Computed values

Within DFT-r2SCAN, an O vacancy in the near-interface region of crystalline monoclinic HfO<sub>2</sub>(001) on amorphous SiO<sub>2</sub> (2.2 Å into the amorphous SiO2 from interface 1, total charge 0, reaction: among the atoms of Si-Si + HCl, a step that breaks Si-Si and Cl-H and forms Hf-Cl, Hf-O, Si-Cl, Si-O and Si-H) (remark: one path at one site in one model; not checked against measurements) is found to have an energy of the reaction-path starting point relative to the neutral site and HCl at infinite separation of -0.23 eV and a FS energy referenced to the separated reactants, neutral site and gas-phase HCl of -2.37 eV.
an O vacancy near the interface of SiO2 on Si(001) (0.0 Å into the Si from interface 1, total charge 0, reaction: among the atoms of Si-Si + HCl, a step that breaks Si-Si and Cl-H and forms Si-H, Si-H and Si-Cl) was studied in HISS (remark: one path at one site in one model; not checked against measurements), where its energy of the reaction-path starting point relative to the neutral site and HCl at infinite separation equals 0.89 eV and its FS energy referenced to the separated reactants, neutral site and gas-phase HCl equals 1.52 eV.